r2SCAN gives Y$_4$GeS$_3$ (I4/mmm) (remark: metallic, and in good metals electrons carry most of the heat) a bulk over shear modulus of 1.50, a longitudinal sound speed of 5.86 km/s, a transverse sound speed of 3.48 km/s, a mean sound speed of 3.85 km/s, a Debye temperature of 407 K and a minimum lattice thermal conductivity of 0.90 W/(m K).
r2SCAN predicts that Ca$_2$MgIn$_9$ (P4/mmm) (remark: metallic, and in good metals electrons carry most of the heat) has a bulk over shear modulus of 2.48, a longitudinal sound speed of 3.24 km/s, a transverse sound speed of 1.66 km/s, a mean sound speed of 1.86 km/s, a Debye temperature of 188 K and a minimum lattice thermal conductivity of 0.42 W/(m K).
r2SCAN gives Mn$_2$Al$_{13}$ (P$\bar{1}$) (remark: metallic, and in good metals electrons carry most of the heat) a bulk over shear modulus of 1.98, a longitudinal sound speed of 6.64 km/s, a transverse sound speed of 3.65 km/s, a mean sound speed of 4.07 km/s, a Debye temperature of 485 K and a minimum lattice thermal conductivity of 1.2 W/(m K).
r²SCAN+rVV10 predicts that La4GaAsSe2 (P2/m) (remark: metallic, and in good metals electrons carry most of the heat) has a bulk over shear modulus of 1.81, a longitudinal sound speed of 4.31 km/s, a transverse sound speed of 2.43 km/s, a mean sound speed of 2.71 km/s, a Debye temperature of 261 K and a minimum lattice thermal conductivity of 0.54 W/(m K).